First-principles data

Ta3ScN6 in C2 / DFT (r2SCAN) / calculated minimum direct band gap 1.30 eV
Cu3(PO4)2 in P21/c / hybrid DFT (HSE06) / calculated minimum direct band gap 3.91 eV